Task: estimate the r²SCAN result for Si11C3 in Cm, No. 8.
Answer: lattice constant a 6.084 Å, lattice constant b 3.513 Å and lattice constant c 20.96 Å

Q: What does r²SCAN give for a zinc substitutional on manganese in AlB2-type MnB2 (substituted fraction x = 1/8)?
A: The lattice constant a is 3.011 Å, the lattice constant c is 3.090 Å, the mean distance from the doped site to its 12 nearest neighbours is 2.331 Å and the change in volume per atom is 2.676 %.

Task: estimate the rVV10 result for a germanium substitutional on arsenic in Sb4AsTe7 in P-3m1, No. 164 (substituted fraction x = 1/4).
Answer: lattice constant a 4.425 Å, lattice constant c 23.40 Å, mean distance from the doped site to its 6 nearest neighbours 3.051 Å and change in volume per atom 0.111 %

Q: What does r²SCAN give for an antimony substitutional on phosphorus in InAl3N3P in Pm, No. 6 (substituted fraction x = 1/4)?
A: The lattice constant a is 5.638 Å, the lattice constant b is 3.389 Å, the lattice constant c is 5.890 Å, the mean distance from the doped site to its 4 nearest neighbours is 2.494 Å and the change in volume per atom is 2.517 %.

Task: estimate the r²SCAN result for Ba2CuO3 in Immm.
Answer: lattice constant a 3.801 Å, lattice constant b 4.117 Å and lattice constant c 13.05 Å

Task: estimate the HSE06 result for a nitrogen substitutional on oxygen (3-fold site) in SrMgS2O8 in R-3, No. 148 (substituted fraction x = 1/24).
Answer: lattice constant a 4.825 Å, lattice constant c 21.61 Å, mean distance from the doped site to its nearest neighbour 1.568 Å and change in volume per atom 0.878 %

Q: What does r²SCAN give for In3Al3P2Sb4 in P1?
A: The lattice constant a is 4.315 Å, the lattice constant b is 7.504 Å and the lattice constant c is 11.51 Å.

Task: estimate the r²SCAN result for a phosphorus substitutional on carbon in gamma-MoC (substituted fraction x = 1/18).
Answer: lattice constant a 2.932 Å, lattice constant c 2.840 Å, mean distance from the doped site to its 6 nearest neighbours 2.306 Å and change in volume per atom 2.317 %